Compound; Space group; Theory; Bulk modulus [GPa]
NbTa2C3; I4/mmm; r²SCAN; 329